DFT results

Task: estimate the GGA-PBEsol result for a single Bi adatom on Cu(111) (remark: the same calculation in r2SCAN+rVV10 missed its lab check on metal adatoms).
Answer: energy of adsorption from the free atom (negative for stable adsorption) -3.263 eV

Q: What does GGA-PBEsol give for a single Pd adatom on Pd(100) (remark: the same calculation in r2SCAN+rVV10 missed its lab check on metal adatoms)?
A: The energy of adsorption from the free atom (negative for stable adsorption) is -3.772 eV.

Q: What does r2SCAN+rVV10 give for a lone Ir adatom on Ir(111) strained biaxially by +1.5% (remark: this method missed its lab check on metal adatoms; the program warned about an electronic state)?
A: The energy of adsorption from the free atom (negative for stable adsorption) is -5.673 eV.

Q: What does RPBE give for Cu/Ru(0001) (single Cu adatom, 0.25 ML C) (remark: the same calculation in r2SCAN+rVV10 missed its lab check on metal adatoms; the added element's arrangement is assumed)?
A: The energy of adsorption from the free atom (negative for stable adsorption) is -2.628 eV.

Q: What does GGA-PBEsol give for a single Ru adatom on a monolayer of Ru adopting the in-plane lattice of Ta(110) (remark: the same calculation in r2SCAN+rVV10 missed its lab check on metal adatoms; the adatom is partly embedded, or the surface buckles under it; the clean slab's structure differs between functionals; the added element's arrangement is assumed)?
A: The energy of adsorption from the free atom (negative for stable adsorption) is -7.194 eV.

Q: What does rev-vdW-DF2 give for one Ni atom adsorbed on the Ta-terminated side of a clean θ-TaN(0001) slab (remark: the same calculation in r2SCAN+rVV10 missed its lab check on metal adatoms; the program warned about an electronic state)?
A: The energy of adsorption from the free atom (negative for stable adsorption) is -5.218 eV.

Q: What does RPBE give for Cu_1 on W(110) (remark: the same calculation in r2SCAN+rVV10 missed its lab check on metal adatoms)?
A: The energy of adsorption from the free atom (negative for stable adsorption) is -3.088 eV.

Q: What does RPBE give for a single Co adatom on bare CoSi2(111), ending in a Si-Co-Si trilayer (remark: the same calculation in r2SCAN+rVV10 missed its lab check on metal adatoms)?
A: The energy of adsorption from the free atom (negative for stable adsorption) is -4.875 eV.

Q: What does RPBE give for a single Rh adatom on Rh(111) under 1.5% of biaxial tension (remark: the same calculation in r2SCAN+rVV10 missed its lab check on metal adatoms; functionals disagree on its spin)?
A: The energy of adsorption from the free atom (negative for stable adsorption) is -3.694 eV.

Task: estimate the RPBE result for a single Rh adatom on bare Ti-terminated TiN(111) (remark: the same calculation in r2SCAN+rVV10 missed its lab check on metal adatoms; the program warned about an electronic state; the slab's magnetism may be an artefact).
Answer: energy of adsorption from the free atom (negative for stable adsorption) -5.748 eV

Q: What does r2SCAN+rVV10 give for Mo adatom on W(2 ML)/Mo(110), pseudomorphic (remark: this method missed its lab check on metal adatoms; the added element's arrangement is assumed)?
A: The energy of adsorption from the free atom (negative for stable adsorption) is -5.164 eV.

Q: What does RPBE give for a single Co adatom on Co(0001) with Cu in a quarter of its top layer (remark: the same calculation in r2SCAN+rVV10 missed its lab check on metal adatoms; the added element's arrangement is assumed)?
A: The energy of adsorption from the free atom (negative for stable adsorption) is -3.394 eV.